According to PBE+U, KLi2MnO3 (space group #63) has an a of 8.511 Å, a cell length b of 6.773 Å and a lattice parameter c of 6.216 Å. According to GGA-PBE, Na3Nb2O9Ta (space group #164) (at 10 GPa) has an a of 5.533 Å, a lattice parameter c of 6.777 Å, a mass density of 5.358 g/cm³, an average nearest-neighbor distance of 2.116 Å, a minimum first-shell coordination distance d_min of Na of 2.759 Å and a distance from Na to its farthest first-shell neighbor of 2.776 Å.